Calculated properties

Within r2SCAN-L, S substituting for B in YRh3B2 (space group P6/mmm) (1 in 12) (remark: doubtful: it includes the strain energy of another functional's geometry) is found to have a substitution energy E_sub of 0.0 eV.
A Sb_P center (site 2 of 4) in Ga3Al4P4As3 (space group #160) (1/12 substitution) was studied in LDA (remark: doubtful: it includes the strain energy of another functional's geometry), where its substitution energy E_sub equals 0.9 eV.
Within SevenNet-0 (machine-learned potential), a Li_Ag center in AuAgIn4 (space group #123) (1/4 substitution) is found to have a substitution energy E_sub of -0.2 eV.
Within SCAN+rVV10, a Mo_W center (14-fold site) in Ta3W4Cr (space group #123) (1/16 substitution) (remark: doubtful: it includes the strain energy of another functional's geometry) is found to have a substitution energy E_sub of -0.1 eV.
Cl substituting for S (site 7 of 7) in W4S7Te (space group Pm) (1 in 28) was studied in r2SCAN+SOC (remark: doubtful: it includes the strain energy of another functional's geometry), where its substitution energy E_sub equals 1.3 eV.
Within HSE06, a Ni_Ag center (next to 9 Ag and 3 Cu) in Ag2Cu5Al5 (space group #156) (1/8 substitution) is found to have a substitution energy E_sub of 0.6 eV.
A Pb_In center (site 2 of 3) in In3Al4As5Sb2 (space group #8) (1/9 substitution) was studied in PBEsol, where its substitution energy E_sub equals 1.3 eV.
Within PBEsol, a Tl_In center in K2NaInBr4 (space group #10) (1/4 substitution) is found to have a substitution energy E_sub of -0.4 eV.
Within optB86b-vdW, a Sb_Si center in Sc2AlSi2 (space group #12) (1/12 substitution) (remark: doubtful: it includes the strain energy of another functional's geometry) is found to have a substitution energy E_sub of 0.8 eV.
Within WC, Br substituting for Te (6-fold site) in Nb3Te4 (space group P63/m) (1 in 16) (remark: doubtful: it includes the strain energy of another functional's geometry) is found to have a substitution energy E_sub of -0.1 eV.
Within HSE06, a Nb_Ti center in Tl3TiOF5 (space group #1) (1/4 substitution) is found to have a substitution energy E_sub of 2.1 eV.
Within r²SCAN, a Pb_Mg center in BaCa2Mg2Sn2 (space group #166) (1/8 substitution) is found to have a substitution energy E_sub of 0.4 eV.
A B_Si center in stannite-type Cu2ZnSiTe4 (1/4 substitution) was studied in MACE-MPA-0 (machine-learned potential), where its substitution energy E_sub equals 1.1 eV.
Within HSE06, a Zr_Sc center in Sc2PBi (space group #166) (1/14 substitution) is found to have a substitution energy E_sub of 0.5 eV.
Cu substituting for Ir in CoIrSi4 (space group P4/mmm) (1 in 4) was studied in r²SCAN, where its substitution energy E_sub equals 1.8 eV.
Within HSE06, an In_Sn center in RhSn2 (space group #140) (1/16 substitution) is found to have a substitution energy E_sub of -0.1 eV.
Within r²SCAN, a Rh_Au center in Au (gold) (1/27 substitution) (remark: doubtful) is found to have a substitution energy E_sub of 0.3 eV.
Within r²SCAN, an Ag_Cu center in stannite Cu2ZnGeTe4 (1/8 substitution) is found to have a substitution energy E_sub of 0.2 eV.
Within optB88-vdW, an Al_Si center (site 1 of 3) in Y2Ir3Si5 (space group #15) (1/20 substitution) (remark: doubtful: it includes the strain energy of another functional's geometry) is found to have a substitution energy E_sub of 0.0 eV.
A Zr_Sc center in ScTe (scandium monotelluride) (space group #194) (1/16 substitution) was studied in PET-OMAD-S (machine-learned potential), where its substitution energy E_sub equals 0.9 eV.
Within HSE06, an Al_Ge center (site 1 of 5) in Ti4GaGe7 (space group #5) (1/28 substitution) is found to have a substitution energy E_sub of 0.0 eV.
Within PET-MAD-S 1.6 (machine-learned potential), a Mg_Ca center in SrCaNb2O6 (space group #121) (1/4 substitution) is found to have a substitution energy E_sub of 2.2 eV.
A Sn_S center (site 8 of 8) in ZnS (zinc(II) sulfide) (space group #156) (1/24 substitution) was studied in PBEsol (remark: doubtful), where its substitution energy E_sub equals 4.4 eV.
Within LDA, a Zn_Co center in Co3NiAs3S5 (space group #146) (1/6 substitution) (remark: doubtful: it includes the strain energy of another functional's geometry) is found to have a substitution energy E_sub of 1.3 eV.